DFT results

formula	symmetry	theory	result
Pd$_3$CuZn	Cmcm	r2SCAN	minimum palladium–copper bond distance d$_{min}$ 2.57 Å; minimum palladium–zinc bond distance d$_{min}$ 2.57 Å
Ba$_2$Cu$_2$Al$_3$	C2/m	r2SCAN	mean imaginary part of the interband dielectric function from 800 to 2500 nm 28
Ag$_3$In$_5$	P6$_3$/mcm	r2SCAN	density of electronic states at ε$_F$ 0.30 per eV per atom
Fe$_4$CoB$_2$P	I4/mcm	r2SCAN	orbital-resolved DOS at E$_F$ for Fe 3d (eV⁻¹ per Fe atom) 1.02; orbital-resolved DOS at E$_F$ for Co 3d (eV⁻¹ per Co atom) 1.37; orbital-resolved DOS at E$_F$ for B 2p (eV⁻¹ per B atom) 0.18; orbital-resolved DOS at E$_F$ for P 3p (eV⁻¹ per P atom) 0.17
Sr2Zr3O8	C2/m	GW (G0W0 from r²SCAN)	calculated min. direct gap 6.46 eV; quasiparticle renormalization factor Z at the VBM 0.77; Z(CBM) 0.82; calculated E$_g$ (with SOC) 6.29 eV; calculated lowest direct energy gap with spin–orbit effects 6.46 eV
MnSb$_4$Se$_7$	Cm	r²SCAN+rVV10 shifted to the HSE06 gap	calculated E$_{onset}$ − E$_g$ 0.05 eV; absorption threshold for vertical transitions at α = 10 μm⁻¹ 1.44 eV; linear absorption coefficient (direct transitions, 589 nm) 39 per μm; theoretical maximum power conversion efficiency of a 0.5 μm thick solar cell from direct absorption 28.2 %
BaFe(AsO$_4$)$_2$	C2/m	r²SCAN+U shifted to the HSE06 gap	calculated E$_{onset}$ − E$_g$ 0.04 eV; absorption threshold for vertical transitions at α = 10 μm⁻¹ 2.24 eV; linear absorption coefficient (direct transitions, 589 nm) 1.9 per μm; theoretical maximum power conversion efficiency of a 0.5 μm thick solar cell from direct absorption 25.1 %
MgHf$_2$Ti	P4/mmm	r2SCAN	Drude plasma energy ħΩ_p 3.42 eV; root-mean-square Fermi velocity 3.14 ×10⁵ m/s; ρλ 14.8 ×10⁻¹⁶ Ω m²; lowest free-carrier plasma energy 2.81 eV; largest principal value of ω$_p$ 3.69 eV; ρλ product along the best axis 12.7 ×10⁻¹⁶ Ω m²
Fr$_2$VSe$_2$S	C2/m	r²SCAN+rVV10 shifted to the HSE06 gap	refractive index for 589 nm light polarised parallel to the b-axis 2.05; real part of the refractive index at 589 nm with the electric field 11° off the a axis 2.36; refractive index at 589 nm at 48° to the c axis 2.50
Ba$_8$In$_3$	Pm$\bar{3}$m	r2SCAN	density of electronic states at ε$_F$ 0.62 per eV per atom
Ba8As5I	I-4	r²SCAN+rVV10 shifted to the HSE06 gap	calculated E$_{onset}$ − E$_g$ 0.07 eV; absorption threshold for vertical transitions at α = 10 μm⁻¹ 2.17 eV; linear absorption coefficient (direct transitions, 589 nm) 6.8 per μm; theoretical maximum power conversion efficiency of a 0.5 μm thick solar cell from direct absorption 27.3 %
Mg$_2$RhGe$_2$	P4/mbm	r2SCAN	ε$_2$^inter(0.5 eV) 7.0; ε$_2$^inter(0.75 eV) 5.6; ε$_2$^inter(1 eV) 6.6; ε$_2$^inter(1.25 eV) 11; ε$_2$^inter(1.5 eV) 17; ε$_2$^inter(2 eV) 16